Formula  Symmetry  Case  Theory  Remark  Result
Zr4O4TeS3  I4mm  -  rev-vdW-DF2  -  average volume per atom 16.6 A^3/atom
Rh2Al5  P6_3/mmc  Sn(Al) (next to 8 Al and 4 Rh), 1 in 20  BLYP  doubtful: it includes the strain energy of another functional's geometry  energy of substitution 1.95 eV
Sr2SbBr  -  thin film exposing the (001) face, about 10 Å thick ({100} on the underlying cubic axes), with Bi for the outermost Sb  MS-B86bl  -  ionization potential (IP) 3.71 eV
D022 NbPd3  I4/mmm  Al substituting for Nb, 1 in 9  PET-MAD-S 1.6 (machine-learned potential)  -  energy of substitution -0.78 eV
Ti2TaSn  P4/mmm  (110)-oriented surface, 9.6 Å film  PBEsol  -  surface formation energy 1.81 J m-2
rock-salt zinc monoxide  Fm-3m  Rh(Zn), 1 in 16  vdW-DF-cx  doubtful: it includes the strain energy of another functional's geometry  energy of substitution 3.31 eV
CaMgIn  P4/nmm  -  LDA  doubtful: it includes the strain energy of another functional's geometry  ΔHf -0.38 eV per atom
NbNiPt  Pmmn  -  PBEsol  -  ΔHf -0.50 eV per atom
La3Co2Sn7  P2/m  neutral O interstitial, 24-atom cell, from the pure elements  LDA  doubtful: it includes the strain energy of another functional's geometry  formation energy -3.83 eV
Ag2ZnSiO4  I-4  -  r2SCAN  -  hole eff. mass (directional harmonic avg.) 2.311 m_e
Co6Ni3Cu  Amm2  V(Ni)⁰ (next to 8 Co, 2 Cu and 2 Ni), 30-atom cell  r2SCAN  -  density of electronic states g(E) within roughly 0.4 eV on either side of the Fermi level 0.776 states/eV per atom; spin polarization near the Fermi level -64.76 %; total spin moment per cell 39.4 μB; highest spin moment of any atom 2.033 μB
AlGaPbBr6  R3  -  r2SCAN+D3(BJ)  -  CBM effective mass 2.03 m_e
Ta4AuC2As  P-6m2  -  MS0  -  density of electronic states g(E) within roughly 0.4 eV on either side of the Fermi level 0.346 states/eV per atom
Rh8Pd  I4/mmm  (110)-oriented surface, 11.4 Å film  PBEsol  -  density of electronic states g(E) within roughly 0.2 eV on either side of the Fermi level 1.570 states/eV per atom
Ag3CuF8  R-3m  -  r2SCAN  doubtful: the k-points may have missed a band edge, or a crossing of bands  calculated energy gap between occupied and unoccupied states 0.106 eV
Nb2PdSi2  P4/mbm  -  r2SCAN  -  density of electronic states g(E) within roughly 0.4 eV on either side of the Fermi level 0.532 states/eV per atom
WTiSiC3  P3m1  -  PET-OMat-S (machine-learned potential)  without LO-TO splitting  highest-frequency Γ mode without LO–TO splitting 758 cm^-1
Nb3B2  P4/mbm  (101)-oriented surface, 4.3 Å film  r2SCAN  -  surface formation energy 3.40 J m-2
YIr2O6  P-31m  (11-20)-oriented surface, 7.8 Å film  r2SCAN  not the ground state; doubtful: the cells may differ in a second way, such as a distortion that only some of them made, so their differences needn't come from the stated change  highest spin moment of any atom 0.310 μB
ordered Ba0.5Ca1.5LaN2  Pm  -  r2SCAN+D3(BJ)  -  calculated energy band gap 0.00 eV
Al4CS4  Cmc2_1  -  PBEsol  -  hole eff. mass (directional harmonic avg.) 0.838 m_e
SrPtZn  P6_3/mmc  Mg(Zn), 1 in 8  HSE06  doubtful  density of electronic states g(E) within roughly 0.4 eV on either side of the Fermi level 0.288 states/eV per atom
NaLiTe  P-62m  Bi(Te) (next to 6 Li and 3 Na), 16.7% Bi  HSE06  -  calculated largest energy gap near the Fermi level 2.487 eV; calculated energy gap between occupied and unoccupied states 0.000 eV
AlB2-type NbB2  P6/mmm  -  r2SCAN  -  density of electronic states g(E) within roughly 0.4 eV on either side of the Fermi level 0.305 states/eV per atom
Sc2Au2Zn3  C2/m  (100)-oriented surface, 13.2 Å film  HSE06  -  electron work function 3.69 eV
Cd2HgSeTe2  Cmc2_1  -  PBEsol  -  average volume per atom 32.2 A^3/atom
MgZn2Sn5O8  Pmm2  -  HSE06  -  hole eff. mass (directional harmonic avg.) 1.476 m_e
Co3Ni4Cu  P4mm  -  PBEsol  -  bulk elastic modulus 224 GPa
In2Ta2CO7  P1  far pair  r2SCAN+D3(BJ)  -  calculated largest energy gap near the Fermi level 1.044 eV; calculated energy gap between occupied and unoccupied states 0.634 eV
BaCu2O2  I41/amd  Zr substituting for Cu, 1 in 12  r2SCAN  -  cell parameter along the c axis 9.875 Å; average nearest-neighbor distance at the 2-coordinate dopant site 2.036 Å; relative change in volume per atom 4.344 %
Al2Si2S3O3  P1  -  LDA  -  average volume per atom 14.0 A^3/atom
CoPTe  Pca2_1  (010)-oriented surface, 17.4 Å film  LAK  -  ionization potential (IP) 5.05 eV